Within r2SCAN+rVV10, the reaction N-H* + Si(nBu)(OH)3 → N-Si(nBu)(OH)2* + H2O (Si(nBu)(OH)3 = butyltrihydroxysilane) on a-Si3N4 with 4.3 NH2/nm² and 4.3 NH/nm² (1.16 nm² of surface per supercell) (remark: its edge-sharing tetrahedra may be unusually reactive; one patch of a glass that a learned potential made; the slab has a lower form) is found to have a length of the new Si-N bond in the product of 1.72 Å and a length of the new H-N bond in the product of 1.01 Å.